Calculated properties

YOBr/PtSeS bilayer; HSE06 with r2SCAN's spin-orbit shift; calculated lower sheet's gap: 2.11 eV; calculated upper sheet's gap: 5.89 eV
Pm-3m BaZrO3(110) on Imma MgB7(011), fit 2; r2SCAN+rVV10; work of separation: 1.98 J/m²; shortest distance across: 1.48 Å; interface dipole: -1.91 eV
film of NiB(110) on CaWO₄(001); r2SCAN+rVV10 with HSE06 band edges (remark: this method failed a lab check: a barrier's change between two metals on one substrate); electron barrier: 1.17 eV; hole barrier: 4.41 eV
MgSe₂(110)/tetragonal ZrO₂(100) heterostructure; r2SCAN+rVV10 with HSE06 band edges; valence offset (film less substrate): 2.71 eV; conduction offset (film less substrate): -0.321 eV
BaMg₂P₂(0001)/Si(111) stack, coincidence cell 2; r2SCAN+rVV10; shortest distance across: 2.38 Å
ordered TiGe₁.₅Si₀.₅ [Pmma, #51]; r²SCAN; net magnetic moment: 0.00 μB per atom
SnSe₂/GeS bilayer; r2SCAN+rVV10 with HSE06 band edges (remark: this method failed a lab check: barrier for holes); hole barrier from the lower sheet into the upper: 0.849 eV
GaAs(110)/SiB₃(110) stack; r2SCAN+rVV10; work of separation: 1.86 J/m²; shortest distance across: 2.01 Å; interface dipole: 0.537 eV
Mg₂NF(101)/OsAs₂(001) stack; r2SCAN+rVV10; work of separation: 1.33 J/m²; shortest distance across: 1.96 Å; interface dipole: -2.53 eV
SrTiO₃(110)/PdS(110) stack; r2SCAN+rVV10; work of separation: 0.462 J/m²; shortest distance across: 1.66 Å; interface dipole: -1.50 eV
Ag(110)/MgV₂O₆(001) stack; r2SCAN+rVV10 (remark: this method failed a lab check: work of separation); work of separation: 0.679 J/m²
Cu(110)/Cu₃Sn(100) stack; r2SCAN+rVV10; work of separation: 2.71 J/m²; shortest distance across: 2.41 Å; contact potential: -0.157 eV